Simulation summary

Crystal; System; Method; Remark; Result
amorphous Ga2O3; O atom (bonded to 3 Ga at 1.85 to 1.91 Å), defect-free, quenched sample 2; LAK on r²SCAN geometries; "such values missed their lab check; a learned potential made the glass"; oxygen-17 quadrupolar coupling C_Q 4.96 MHz
underdense amorphous InGaZnO4 of density 5.53 g/cm³; "O atom (bonded to 2 In and 1 Ga; 3.78 Å from the defect) at an O vacancy holding one H (charge -1; as H on metal; the missing O was bonded to 4 In; nearest metals In at 1.9 Å, In at 2.0 Å, In at 2.5 Å, In at 2.7 Å and Ga at 3.6 Å)"; HSE06 on r²SCAN geometries; "such values missed their lab check; a learned potential made the glass; metals trap two of the electrons, and in HSE06 such forms are almost never as stable as charge +1; includes a lasting rearrangement of the glass"; oxygen-17 quadrupolar coupling C_Q 5.38 MHz
non-crystalline In–Ga–Zn oxide with [In]:[Ga]:[Zn] = 2:1:1; "O atom (bonded to 3 In and 1 Zn; 3.09 Å from the defect) at interstitial H (charge +1; as a hydroxyl; nearest metals Ga at 2.3 Å, Zn at 2.5 Å, In at 2.7 Å, Ga at 2.7 Å and Zn at 2.8 Å)"; r2SCAN meta-GGA; "such values missed their lab check; a learned potential made the glass"; "oxygen-17 quadrupolar coupling C_Q 2.95 MHz; asymmetry parameter η of the electric field gradient tensor 0.55"
amorphous In-Ga-Zn oxide (In:Ga:Zn = 3:1:1); "O atom (neighbours Ga at 1.89 Å (which has 5 O), In at 2.03 Å (4 O), In at 2.17 Å (5 O); 2.61 Å from the defect) at an O vacancy (charge +2; the missing O was bonded to 4 In; nearest metals In at 2.4 Å, Ga at 2.4 Å, In at 2.6 Å, In at 2.7 Å and In at 2.7 Å)"; HSE06 on r²SCAN geometries; "such values missed their lab check; a learned potential made the glass; the structure isn't a minimum in HSE06"; "oxygen-17 quadrupolar coupling C_Q 6.63 MHz; asymmetry parameter η of the electric field gradient tensor 0.36"
a-In-Ga-O (cation ratio In:Ga = 2:1); "O atom (of a hydroxyl; neighbours In at 2.10 Å (which has 6 O), In at 2.17 Å (5 O); H at 0.966 Å; 0.97 Å from the defect) at interstitial H (charge -1; as a hydroxyl; nearest metals In at 2.4 Å, In at 2.5 Å, In at 2.6 Å, Ga at 2.8 Å and In at 3.1 Å)"; HSE06 on r²SCAN geometries; "such values missed their lab check; a learned potential made the glass; the structure isn't a minimum in HSE06; it may ionize in a larger cell; metals trap two of the electrons, and in HSE06 such forms are almost never as stable as charge +1"; "oxygen-17 quadrupolar coupling C_Q -6.30 MHz; asymmetry parameter η of the electric field gradient tensor 0.65"
a-In-Ga-O (cation ratio In:Ga = 3:1); O atom (bonded to 3 In and 1 Ga at 1.95 to 2.51 Å), defect-free, quenched sample 4; LAK on r²SCAN geometries; "such values missed their lab check; a learned potential made the glass"; oxygen-17 quadrupolar coupling C_Q 3.52 MHz
a-Ga-Zn-O (cation ratio Ga:Zn = 5:1); "O atom (bonded to 2 Ga and 1 Zn; 3.77 Å from the defect) at an O vacancy holding two H (charge +2; as one H on metal and a hydroxyl; the missing O was bonded to 3 Ga; nearest metals Ga at 1.8 Å, Ga at 1.9 Å, Ga at 2.2 Å, Ga at 3.4 Å and Ga at 3.7 Å)"; HSE06 on r²SCAN geometries; "such values missed their lab check; a learned potential made the glass"; oxygen-17 quadrupolar coupling C_Q 5.91 MHz
non-crystalline In–Ga–Zn oxide with [In]:[Ga]:[Zn] = 10:1:1; "O atom (bonded to 3 In; 3.66 Å from the defect) at interstitial H (charge -1; as a hydroxyl; nearest metals In at 2.5 Å, In at 2.6 Å, In at 2.8 Å, In at 2.8 Å and Zn at 3.4 Å)"; LAK on r²SCAN geometries; "such values missed their lab check; a learned potential made the glass; it may ionize in a larger cell; metals trap two of the electrons, and in HSE06 such forms are almost never as stable as charge +1"; oxygen-17 quadrupolar coupling C_Q 4.38 MHz
non-crystalline In–Ga–Zn oxide with [In]:[Ga]:[Zn] = 1:1:2; "O atom (bonded to 1 In, 2 Ga and 1 Zn; 3.45 Å from the defect) at interstitial H (charge +1; as a hydroxyl; nearest metals Ga at 2.5 Å, Zn at 2.6 Å, Zn at 2.6 Å, Ga at 2.7 Å and In at 2.7 Å)"; LAK on r²SCAN geometries; "such values missed their lab check; a learned potential made the glass"; oxygen-17 quadrupolar coupling C_Q 3.16 MHz
non-crystalline In–Ga–Zn oxide with [In]:[Ga]:[Zn] = 3:2:1; O atom (bonded to 3 In and 1 Zn at 2.07 to 2.25 Å), defect-free, quenched sample 2; r2SCAN meta-GGA; "such values missed their lab check; a learned potential made the glass"; "oxygen-17 quadrupolar coupling C_Q -2.48 MHz; asymmetry parameter η of the electric field gradient tensor 0.64"
a-Ga-Zn-O (cation ratio Ga:Zn = 1:5); "O atom (bonded to 1 Ga and 2 Zn; 3.86 Å from the defect) at interstitial H (charge +1; as a hydroxyl; nearest metals Zn at 2.4 Å, Zn at 2.4 Å, Zn at 2.6 Å, Zn at 2.8 Å and Zn at 2.8 Å)"; LAK on r²SCAN geometries; "such values missed their lab check; a learned potential made the glass; includes a lasting rearrangement of the glass"; oxygen-17 quadrupolar coupling C_Q -2.41 MHz
non-crystalline In–Ga–Zn oxide with [In]:[Ga]:[Zn] = 2:1:3; "O atom (bonded to 2 In and 1 Ga; 3.15 Å from the defect) at an O vacancy (charge 0; the missing O was bonded to 2 In, 1 Ga and 1 Zn; nearest metals In at 1.9 Å, In at 2.2 Å, Ga at 2.4 Å, Zn at 3.0 Å and Zn at 3.4 Å)"; HSE06 on r²SCAN geometries; "such values missed their lab check; a learned potential made the glass; includes a lasting rearrangement of the glass; the sign means little, as η is near 1"; oxygen-17 quadrupolar coupling C_Q -4.71 MHz
non-crystalline In–Ga–Zn oxide with [In]:[Ga]:[Zn] = 1:2:1; "O atom (bonded to 1 In, 1 Ga and 2 Zn; 3.85 Å from the defect) at interstitial H (charge +1; as a hydroxyl; nearest metals Zn at 2.5 Å, Zn at 2.5 Å, Zn at 2.5 Å, Ga at 3.2 Å and Ga at 3.2 Å)"; r2SCAN meta-GGA; "such values missed their lab check; a learned potential made the glass"; "oxygen-17 quadrupolar coupling C_Q 2.80 MHz; asymmetry parameter η of the electric field gradient tensor 0.78"
non-crystalline In–Ga–Zn oxide with [In]:[Ga]:[Zn] = 1:3:2; "O atom (bonded to 2 Ga and 1 Zn; to 3 Ga and 1 Zn without the defect; 3.53 Å from the defect) at interstitial H (charge -1; as a hydroxyl; nearest metals Zn at 2.4 Å, In at 2.7 Å, Ga at 2.7 Å, Zn at 2.7 Å and In at 2.8 Å)"; HSE06 on r²SCAN geometries; "such values missed their lab check; a learned potential made the glass; metals trap two of the electrons, and in HSE06 such forms are almost never as stable as charge +1; includes a lasting rearrangement of the glass"; oxygen-17 quadrupolar coupling C_Q -3.92 MHz
amorphous In-Ga-Zn oxide (In:Ga:Zn = 5:1:6); "O atom (bonded to 4 Zn; 3.12 Å from the defect) at interstitial H (charge +1; as a hydroxyl; nearest metals Zn at 2.6 Å, In at 2.7 Å, In at 2.7 Å, In at 2.9 Å and Zn at 2.9 Å)"; LAK on r²SCAN geometries; "such values missed their lab check; a learned potential made the glass"; oxygen-17 quadrupolar coupling C_Q 2.50 MHz
amorphous In-Ga-Zn oxide (In:Ga:Zn = 5:1:3); "O atom (bonded to 2 In and 2 Zn; 3.59 Å from the defect) at an O vacancy holding one H (charge +1; as H on metal; the missing O was bonded to 3 In and 1 Zn; nearest metals In at 2.0 Å, In at 2.4 Å, In at 2.5 Å, Zn at 2.9 Å and In at 3.4 Å)"; r2SCAN meta-GGA; "such values missed their lab check; a learned potential made the glass; the structure isn't a minimum in HSE06"; "oxygen-17 quadrupolar coupling C_Q 2.49 MHz; asymmetry parameter η of the electric field gradient tensor 0.53"
a-In-Ga-O (cation ratio In:Ga = 1:5); "O atom (bonded to 1 In and 2 Ga; 2.95 Å from the defect) (the higher in coupling of 2 such) at an O vacancy holding two H (charge 0; as two H on metals; the missing O was bonded to 3 Ga; nearest metals Ga at 2.0 Å, Ga at 2.0 Å, Ga at 2.5 Å, Ga at 3.2 Å and Ga at 3.6 Å)"; r2SCAN meta-GGA; "such values missed their lab check; a learned potential made the glass"; "oxygen-17 quadrupolar coupling C_Q 4.75 MHz; asymmetry parameter η of the electric field gradient tensor 0.27"
amorphous In-Zn oxide (In:Zn = 2:1); O atom (bonded to 3 In and 1 Zn at 1.96 to 2.41 Å), defect-free, quenched sample 1; r²SCAN with semicore states; "such values missed their lab check; a learned potential made the glass"; oxygen-17 quadrupolar coupling C_Q 3.30 MHz
a-In-Zn-O (cation ratio In:Zn = 1:1); "O atom (bonded to 2 In and 2 Zn; 3.78 Å from the defect) at an O vacancy (charge +2; the missing O was bonded to 1 In and 3 Zn; nearest metals Zn at 2.0 Å, Zn at 2.2 Å, Zn at 2.5 Å, In at 2.6 Å and Zn at 3.4 Å)"; LAK on r²SCAN geometries; "such values missed their lab check; a learned potential made the glass"; oxygen-17 quadrupolar coupling C_Q -0.79 MHz
non-crystalline In–Ga–Zn oxide with [In]:[Ga]:[Zn] = 2:2:1; "O atom (bonded to 2 In, 1 Ga and 1 Zn; 2.77 Å from the defect) at interstitial H (charge -1; as H on metal; nearest metals In at 1.8 Å, In at 2.0 Å, Ga at 2.8 Å, In at 3.1 Å and Zn at 3.2 Å)"; HSE06 on r²SCAN geometries; "such values missed their lab check; a learned potential made the glass; usually not the lowest form at this charge"; oxygen-17 quadrupolar coupling C_Q 3.35 MHz